Calculated properties

Q: What does r2SCAN+rVV10 shifted to the HSE06 gap give for KInPaCl6 [P-31c]?
A: The E_onset (direct absorption, α = 1/μm) is 4.69 eV, the computed excess of the optical onset over the energy gap is 1.32 eV, the E_onset (direct absorption, α = 10/μm) is 5.25 eV, the direct optical absorption coefficient α at λ = 589 nm is 0.00 per μm and the η_max of an ideal 0.5 μm thick solar cell (direct transitions only) is 0.2 %.

Task: estimate the r2SCAN+rVV10 shifted to the HSE06 gap result for ordered Ba3Sb1.5As0.5 [P21/c].
Answer: computed excess of the optical onset over the energy gap 0.16 eV, E_onset (direct absorption, α = 10/μm) 1.95 eV, direct optical absorption coefficient α at λ = 589 nm 16 per μm and η_max of an ideal 0.5 μm thick solar cell (direct transitions only) 28.6 %

Q: What does r2SCAN give for Rb2CaZn3F12 [R-3m]?
A: The average Bader volume per Rb atom is 29.0 Å³, the average Bader volume per Ca atom is 12.0 Å³, the average Bader volume per Zn atom is 7.4 Å³ and the average Bader volume per F atom is 15.2 Å³.

Q: What does r2SCAN give for SnRhNiSc [F-43m]?
A: The scandium 3d occupation number per atom is 1.9, the centroid of the occupied Sc 3d PDOS (EF = 0) is -2.62 eV, the nickel 3d occupation number per atom is 8.9, the centroid of the occupied Ni 3d PDOS (EF = 0) is -2.02 eV, the rhodium 4d occupation number per atom is 8.5 and the centroid of the occupied Rh 4d PDOS (EF = 0) is -2.78 eV.

Q: What does r2SCAN give for NaCu4O(PO4)2Cl [P21/c]?
A: The m*_DOS (electrons) is 12 m₀, the NC (300 K) is 1.1e+21 cm⁻³, the splitting between the lowest CB and the next like-spin CB is 0.08 eV, the mh* is 6.7 m₀, the hole DOS effective mass is 6.0 m₀ and the effective DOS Nv (T = 300 K) is 3.7e+20 cm⁻³.

Q: What does r2SCAN+U give for PaInMn2O6 [R3]?
A: The computed bandgap is 2.61 eV.

Q: What does r2SCAN give for RhCuAgZn [F-43m]?
A: The rhodium 4d occupation number per atom is 8.8, the centroid of the occupied Rh 4d PDOS (EF = 0) is -2.01 eV, the copper 3d occupation number per atom is 9.8, the centroid of the occupied Cu 3d PDOS (EF = 0) is -2.52 eV, the silver 4d occupation number per atom is 9.8 and the centroid of the occupied Ag 4d PDOS (EF = 0) is -5.34 eV.

Task: estimate the r2SCAN result for InAgMgSc [F-43m] (remark: metallic, and in good metals electrons carry most of the heat).
Answer: B/G 2.32, longitudinal sound velocity 4.36 km s⁻¹, transverse sound velocity 2.28 km s⁻¹, average sound velocity 2.55 km s⁻¹, Debye temperature 278 K and minimum lattice thermal conductivity 0.67 W/(m K)

Task: estimate the HSE06 result for Zn2Mg2RbP3 [R-3m].
Answer: computed minimum vertical gap between the valence and conduction bands 0.91 eV and computed energy gap including spin-orbit interaction 0.89 eV

Task: estimate the r2SCAN+U result for CrCaBaF7 [P2/c].
Answer: unsigned quadrupole coupling constant (QCC) of Cr 2.60 MHz and maximum chromium nuclear quadrupole resonance (NQR) frequency 1.44 MHz

Q: What does r2SCAN+rVV10 give for C10H8N6O4Tl2 [P21/c]?
A: The nearest-neighbour C–H distance is 1.08 Å, the nearest-neighbour C–N distance is 1.16 Å, the nearest-neighbour C–O distance is 1.25 Å, the nearest-neighbour O–N distance is 1.29 Å and the nearest-neighbour Tl–O distance is 2.66 Å.

Task: estimate the r2SCAN result for Ni2CaGe [Pmmn].
Answer: average volume per atom 17.5 Å^3/atom